First-principles data

Crystal, Case, Theory, Remark, Result
clean TiN(100) surface, "reaction [C4H12NSi]* + Hf(NMe2)4 → NMe2* + [C4H12NSi]Hf(NMe2)3* (Hf(NMe2)4 = tetrakis(dimethylamido)hafnium) at a full inhibitor layer of bis(dimethylamino)dimethylsilane (bound by SiMe2(NMe2)2 → SiC4H12N* + C2H6N*; 1.1 per nm²), less one molecule per cell,, cell footprint 1.78 nm², gas pressure set to 10 Pa", transition-state theory on rev-vdW-DF2//r²SCAN+rVV10, "not checked against measurements; from a constrained structure, not a true saddle; its electronic state is in doubt; with estimated vibrations", "log10 of the first-order rate constant for reaction of the adsorbed species, in s⁻¹, at 250 °C -34.0"
N at the Σ11 (113)[1-10] symmetric tilt grain boundary of fcc Ir, areal solute density 1/0.86 nm⁻², RPBE, only its sign in r2SCAN was checked against measurements, "ΔW_sep per solute atom (Rice-Wang), solute at the most stable site of either fracture surface, negative for embrittlement -2.96 eV"
amorphous In-Ga-Zn-O (In:Ga:Zn = 5:1:6), "Zn atom (bonded to 4 O at 1.93 to 2.03 Å), sample 1, generated by quenching, no defect introduced", LAK on r²SCAN geometries, such values missed their lab check; a learned potential made the glass, C_Q (e²qQ/h) of ⁶⁷Zn -14.1 MHz
amorphous Al2O3 on amorphous InGaZn4O7, Ga atom (bonded to 4 O at 1.83 to 1.95 Å; at the interface) in a stack, HSE06 ΔSCF, atoms' shifts narrowly missed their lab check; one small model of the interface, ΔEB(Ga 2p) referenced to the average line position inside the a-InGaZn4O7 layer 0.96 eV
Si–Sn oxidation by HO2⁻(aq) in SiGeSn modeled as the SiF3-SnH3 cluster, "3 further explicit waters, etchant at 1 mol/L, a second alternative to the lowest path found, multistep oxidation", r²SCAN-D4/SMD//B3LYP-D4, "this method missed its lab check; rough, as a constrained structure stands in for a saddle", largest free energy barrier at 25 °C measured from the reactants or any preceding minimum 29.4 kJ/mol
bilayer H-MoTe2 with 3R-type AbA BcB stacking, "1 GPa out-of-plane compression, bottom-to-top site notation, anions capitalized", optB86b-vdW, not checked against measurements, theoretical Eg 0.91 eV
"Zn0.67Mg0.33O (wurtzite), Y content 12.5% of cation sites, compensating cation vacancies 6.25% of cation sites", "zero pressure, one Zn23Mg16Y6O48 SQS", r²SCAN+rVV10, -, effective coordination of Zn atoms 4.0; average bond distance of Zn to its bonded neighbors 1.970 angstrom; effective coordination of Mg atoms 4.3; average bond distance of Mg to its bonded neighbors 1.994 angstrom; effective coordination of Y atoms 4.4; average bond distance of Y to its bonded neighbors 2.194 angstrom
stack of two oppositely oriented SnS2 monolayers halfway between the AbC AcB and AbC BaC arrangements, "registry given bottom first, anions in caps", LDA, not checked against measurements, energy referenced to the AbC AcB stacking order 22.12 meV per unit cell; vdW gap d_vdW (atomic plane to atomic plane) 2.945 angstrom
hydroxylated m-ZrO2(-111) slab carrying 4.5 bridging OH per nm², "reaction Ru(tmm)(CO)3 → Ru(tmm)(CO)2* + CO (Ru(tmm)(CO)3 = tricarbonyl(trimethylenemethane)ruthenium) at a full inhibitor layer of butanethiol (bound by BuSH + OH* → C4H9S* + H2O; 3.0 per nm²), less one molecule per cell,, cell footprint 1.33 nm², gas pressure set to 10 Pa", transition-state theory on ωB97M-V//r²SCAN+rVV10, "not checked against measurements; from a constrained structure, not a true saddle; other bonds change too; the constraint may raise the top; with estimated vibrations", "log10 of the net rate per site in s⁻¹ at 150 °C, for this reaction in the absence of competing ones -10.3; log10 of the net rate per site in s⁻¹ at 250 °C, for this reaction in the absence of competing ones -8.5; log10 of the net rate per site in s⁻¹ at 350 °C, for this reaction in the absence of competing ones -7.2"
amorphous In-Ga-Zn-O (In:Ga:Zn = 2:1:1), "Ga atom (bonded to 4 O; 2.65 Å from the defect) at an O vacancy (charge +2; the missing O was bonded to 2 In and 1 Ga; nearest metals In at 2.2 Å, Ga at 2.7 Å, Zn at 2.7 Å, In at 2.7 Å and Zn at 3.0 Å)", r²SCAN, "not checked against measurements; a learned potential made the glass; without the cell's charged background, about 0.2 eV higher per unit of positive charge; with the core hole its sign may differ", "ΔEB(Ga 1s, initial state) with respect to the pristine-film Ga average 0.20 eV; Ga 1s binding energy shift in the initial-state approximation, relative to the same atom without the defect 0.23 eV"
"monoclinic (P21/c) HfO2 with Al on 12.5% of the cation sites and compensating vacancies on 3.12% of the O sites, with the dopants filling adjacent cation planes in turn, normal to the polar phase's b axis", "stress-free, Hf28Al4O62 cell", r²SCAN, not checked against measurements, "pseudocubic lattice parameter, shortest axis 5.096 angstrom; median of the three pseudocubic lattice parameters 5.123 angstrom; pseudocubic long-axis length 5.299 angstrom"
adsorbed CH2C(CH)OH on Ru(0001), -, r²SCAN+rVV10//rev-vdW-DF2, the same calculation in rev-vdW-DF2 missed its lab check, formation energy w.r.t. CH4(g) + H2O(g) + H2(g) 2.61 eV